Computed values

Formula & Symmetry & System & Method & Remark & Result \\
\hline
amorphous InGaZnO_x (In/Ga/Zn molar ratio 1/3/6) & - & O atom (neighbours Ga at 1.90 Å (which has 4 O), Zn at 1.99 Å (4 O), Zn at 2.07 Å (4 O), Zn at 2.10 Å (4 O); 2.2 Å from the defect) at an O vacancy (charge +2; the missing O was bonded to 2 Ga and 1 Zn; nearest metals Ga at 2.0 Å, Zn at 2.5 Å, Zn at 3.1 Å, Ga at 3.2 Å and Zn at 3.4 Å) & HSE06 on r²SCAN geometries & such values missed their lab check; a learned potential made the glass; includes a lasting rearrangement of the glass & quadrupole coupling C_Q of ¹⁷O -3.00 MHz; field-gradient asymmetry η 0.67 \\
amorphous InGaZnO_x (In/Ga/Zn molar ratio 3/1/1) & - & O atom (bonded to 1 In, 1 Ga and 1 Zn; 3.27 Å from the defect) at interstitial H (charge -1; as a hydroxyl; nearest metals In at 2.7 Å, In at 2.7 Å, In at 2.7 Å, In at 2.8 Å and Ga at 3.1 Å) & DFT (r2SCAN) & not checked against measurements; a learned potential made the glass; metals trap two of the electrons, and in HSE06 such forms are almost never as stable as charge +1; includes a lasting rearrangement of the glass; without the cell's charged background, about 0.2 eV higher per unit of positive charge; with the core hole its sign may differ & initial-state O 1s binding-energy shift (relative to its element's mean in the defect-free film) -0.35 eV; initial-state O 1s binding-energy shift (relative to the same atom without the defect) -0.16 eV \\
SiClI2_ads → SiI2_ads + Cl_ads on silicon-terminated Mo5Si3(110) & - & - & optB88-vdW//rev-vdW-DF2 & not checked against measurements & reaction energy (each species adsorbed separately) -0.77 eV \\
4H-carborundum & #186 & iridium on the silicon site (IrSi), 4H polytype, charge -2, spin 3/2, on the hexagonal site of Si, about C3v symmetry, nucleus: C with 4 Si at 1.86 to 1.91 Å, 4.77 Å from the atom with the most spin, mean of 6 alike & hybrid DFT (HSE06) & - & principal ¹³C hyperfine value (smallest in size) 7.07 MHz; principal ¹³C hyperfine value (middle in size) 7.08 MHz; principal ¹³C hyperfine value (largest in size) 9.50 MHz; core-polarization part of the isotropic ¹³C hyperfine coupling -0.61 MHz \\
HfO2:Lu (Pca2₁, 6.25% cation-site substitution, 1.56% of O sites vacant for charge balance) & - & (111) film with εxx = εyy = 0% in the film plane, one Hf30Lu2O63 SQS supercell, homogeneous reversal, former spacer layers carrying the polarization afterwards and former polar layers acting as spacers & DFT (PBEsol) & not checked against measurements & switching barrier 63.0 meV per formula unit; energy of the reversed state relative to the start, with the dopants left in place 14.0 meV per formula unit; spontaneous polarization (half the charge switched along c) 50.0 μC/cm² \\
ordered Hf0.5Zr0.5O2 & #7 & tantalum-gallium pair (TaHf–GaHf), chemically ordered alloy, most stable configuration at every charge state & hybrid DFT (HSE06) & not checked against measurements & relaxation volume (charge -2, Fermi level at the valence band top) 4.9 Å³; relaxation volume (charge -2, Fermi level at the conduction band bottom) 1.4 Å³; slope of the formation energy with tensile biaxial strain in the (001) plane (charge -2, Fermi level at the valence band top) -202 meV/%; slope of the formation energy with tensile strain under uniaxial stress along [100] (charge -2, Fermi level at the valence band top) -93 meV/% \\
C11b-WSi2 (114)[1-10] STGB with interstitial C & - & 0.82 nm² per solute atom & RPBE & not checked against measurements & Rice-Wang change in the work of separation per solute atom (negative if embrittling) (solute at its most stable site on either fracture surface) -1.78 eV \\
reaction Ta((CH3)3CN)(N(CH3)2)2N* + H* → Ta((CH3)3CN)(N(CH3)2)N* + HN(CH3)2* on N-terminated ε-TaN(10-11) & - & - & optB88-vdW//rev-vdW-DF2 & this method puts whole depositions too far uphill & reaction energy (each species adsorbed separately) 0.07 eV \\
indium mononitride & #186 & B4 structure, tensile axis ∥ [2-1-10], uniaxial stress state & DFT (PBEsol) & - & true tensile stress (at 15% tensile strain) 17.5 GPa; true tensile stress (at 17.5% tensile strain) 19.0 GPa; true tensile stress (at 18.2% tensile strain) 19.0 GPa; true tensile stress (at 18.9% tensile strain) 19.1 GPa; true tensile stress (at 20% tensile strain) 19.0 GPa; true tensile stress (at 21.2% tensile strain) 18.4 GPa \\
S/Ag(111) (single adatom) & - & - & r²SCAN+rVV10 & - & distance to the nearest Ag atom (at its lowest site) 2.44 Å; height above the clean surface's outermost atom (at its lowest site) 1.72 Å; Bader charge (at its lowest site) -0.61 e; magnitude of its Hirshfeld spin moment (at its lowest site) 0.00 μB; energy in the hcp hollow less that in the fcc hollow 0.072 eV \\
cleavage of SiH2I2* into SiH2I* and I* on CsCl-structured RuSi(110) with Ru/Si termination and 14.4 preadsorbed Si per nm² & - & supercell area of 0.97 nm² & optB88-vdW//rev-vdW-DF2 & the same calculation in rev-vdW-DF2 missed its lab check on clean surfaces' barriers; the surface itself rearranges & reverse activation barrier from the separately adsorbed products 1.51 eV \\
a free-standing (100) film of 6 cation layers cut from β (C2/m) Ga2O3 & - & indexed on a 12.2 × 3.0 × 5.8 Å cell, 2×1 cell, bare, doped with 1 Al for Ga per 35 Å² cell, dopants in the middle layers & r²SCAN+rVV10 & not checked against measurements & mean change on doping in the bond vectors of cation layer 1 (counted from the surface, mean of both faces) 0.00 Å; mean change on doping in the bond vectors of cation layer 2 (counted from the surface, mean of both faces) 0.01 Å; mean change on doping in the bond vectors of cation layer 3 (counted from the surface, mean of both faces) 0.03 Å \\
amorphous Ga-Zn oxide (Ga:Zn = 1:5) & - & O atom (bonded to 4 Zn; 3.50 Å from the defect) at interstitial H (charge -1; as a hydroxyl; nearest metals Zn at 2.3 Å, Zn at 2.5 Å, Zn at 2.8 Å, Zn at 3.0 Å and Zn at 3.4 Å) & HSE06 on r²SCAN geometries & such values missed their lab check; a learned potential made the glass; metals trap two of the electrons, and in HSE06 such forms are almost never as stable as charge +1; includes a lasting rearrangement of the glass & quadrupole coupling C_Q of ¹⁷O 3.89 MHz \\
a-Si2N2O slab carrying 1.7 NH2, 3.4 OH and 3.4 NH per nm² of surface & - & etch step (*N)(*O)2Si(NH2) + HCl(g) → (*N)(*O)SiCl(NH2) + *OH (HCl breaking the Si-O back bond), cleavage of the 1.63 Å bond of the Si initially coordinated by O at 1.63 and 1.64 Å and N at 1.71 and 1.72 Å, cell area 1.18 nm² & HSE06-D3(BJ)//r²SCAN+rVV10 & not checked against measurements; its edge-sharing tetrahedra may be unusually reactive; one patch of a glass that a learned potential made; one site of one small amorphous model; the surface is metastable, as it has a lower form & reaction energy (from the separated reactants to the product) 0.16 eV \\
Ag at the Σ3 (111)[1-10] STGB in bcc W & - & taking the place of tungsten atoms, 5.75 solute atoms per square nanometre & r²SCAN + Landauer transport & this method missed its lab check on pure metals' clean boundaries; may not be converged & specific resistance added to the clean boundary's 0.38 fΩ m²; specific resistance 1.85 fΩ m²; mean electron reflection probability 61.0 %; Landauer conductance per area 0.3293 ×10¹⁵ S/m² \\
diamond cubic elemental silicon & #227 & chlorine-arsenic pair (Cl_i–As_Si), total spin moment of 0 μB in the +2 charge state and 1 μB in the +1 charge state & hybrid DFT (HSE06) & one charge is never the lowest (negative U); the pair isn't bound at some charges; such barriers missed their lab check, and real ones can be far lower & Marcus capture barrier (electron capture at charge +2) 0.12 eV; Marcus capture barrier (hole capture at charge +1) 0.17 eV \\
hexagonal gallium mononitride & - & fluorine-aluminum pair (FN–AlGa), charge +1, spin 1/2, about Cs symmetry, nucleus: Ga with 3 N at 1.94 Å, with the most spin & hybrid DFT (HSE06) & this charge is never the stable one; the isotropic part lacks core polarization & isotropic ⁶⁹Ga hyperfine coupling a 1499 MHz; axial ⁶⁹Ga hyperfine coupling b (A∥ = a + 2b) 79.5 MHz \\
gas-phase protolysis Ti(CH3)2Cp2 + N2H4 → Ti(NH2NH)(CH3)Cp2 + CH4 & - & - & PW6B95-D3(BJ)//ωB97X-D3(BJ) & the same calculation in ωB97M-V missed its lab check on activation energies & activation enthalpy at 298 K (from separated reactants, singlet path) 96.6 kJ/mol \\
diamond (carbon) & - & substitutional gold (AuC), total spin moment of 2 μB in the +1 charge state and 3 μB in the 0 charge state & DFT (r2SCAN) & the spin is unsure; the carrier changes its orbital on the way; such barriers missed their lab check, and real ones can be far lower & Marcus capture barrier (hole capture at charge 0) 2.21 eV \\
palladium monosilicide & #62 & free-standing [001] NW (diameter 0.93 nm), 28-atom Pd14Si14 repeat unit & DFT (r2SCAN) & partly reconstructed from the ideal cut & mean change in bond length on relaxing from the ideal cut -1.0 %; largest distance between nuclei across the wire 8.2 Å \\
C on O's site with added H near the interface of amorphous Al2O3 on bixbyite In2O3(001) & - & 6.2 Å into the bixbyite In2O3 from interface 1 & hybrid DFT (HSE06) & one site in one model; includes a wider rearrangement of the stack; an unsure charge correction; its depth differs with its charge; the passivant doesn't stay bonded at the defect; not checked against measurements & binding energy (positive if bound) relative to interstitial H 7.3 Å into the bixbyite In2O3 (Fermi level at the VBM of bixbyite In2O3) -1.05 eV; binding energy (positive if bound) relative to interstitial H 7.3 Å into the bixbyite In2O3 (Fermi level at mid-gap of bixbyite In2O3) -1.05 eV \\
amorphous Ga-Zn oxide (Ga:Zn = 5:1) & - & O atom (bonded to 3 Ga; 3.36 Å from the defect) at an O vacancy (charge +2; the missing O was bonded to 3 Ga; nearest metals Ga at 1.8 Å, Ga at 1.9 Å, Ga at 2.6 Å, Ga at 3.2 Å and Ga at 3.3 Å) & DFT (r2SCAN) & such values missed their lab check; a learned potential made the glass; includes a lasting rearrangement of the glass & quadrupole coupling C_Q of ¹⁷O 5.26 MHz; field-gradient asymmetry η 0.12 \\
m-zirconium(IV) oxide & - & oxygen-tantalum pair (O_i–Ta_Zr), charge 0, spin 1/2, about C1 symmetry, nucleus: Zr with 7 O at 2.06 to 2.30 Å, 3.12 Å from the atom with the most spin & DD-PBE0 on HSE06 geometries & this charge is never the stable one; the isotropic part is numerically unsure by about 3 MHz; the isotropic part lacks core polarization & isotropic ⁹¹Zr hyperfine coupling a 5.94 MHz \\
wurtzite ZnO with Co on 4.17% of the cation sites & - & stress-free, one quasi-random Zn46Co2O48 cell, lowest unconstrained path found for polarization reversal in 48 formula units & HSE06 on r²SCAN+rVV10 geometries & not checked against measurements; a structure has almost no gap, so the k-mesh may be too coarse & switching barrier 55.1 meV per formula unit \\